Computed values

r²SCAN predicts that ClTeY (space group P4/nmm) has an effective mass of electrons of 0.41 m_0.

Stillinger-Weber (force field) predicts that Cd2SeTe4Zn3 (space group R3m) has a B_0 of 50 GPa.